Compound & Symmetry & Method & Result \\
\hline
monoclinic CuBa₂TeO₆ & C2/m & HSEsol & computed minimum vertical gap between the valence and conduction bands 3.51 eV \\
tetragonal europium(III) vanadate (EuVO₄) & I4₁/amd & rVV10 & formation enthalpy -2.95 eV/atom \\